amorphous InGaZnO4 of low density (5.24 g/cm³), O atom (bonded to 2 In and 2 Zn; 2.81 Å from the defect) at an O vacancy (charge +2; the missing O was bonded to 1 In, 1 Ga and 1 Zn; nearest metals Ga at 2.1 Å, In at 2.4 Å, Zn at 2.4 Å, Zn at 2.8 Å and In at 3.2 Å)
functional: r2SCAN
remark: such values missed their lab check; a learned potential made the glass
C_Q (e²qQ/h) of ¹⁷O: 3.08 MHz
EFG tensor asymmetry: 0.76